{"compound": "monoclinic ordered Sn₀.₁₂₅Ge₀.₁₂₅Si₀.₇₅", "space_group": "Pm", "method": "DFT-LDA", "remark": "doubtful: it includes the strain energy of another functional's geometry", "enthalpy of mixing ΔH_mix from the P2/m end members SnSi₃ and GeSi₃ [meV atom⁻¹]": 2.675}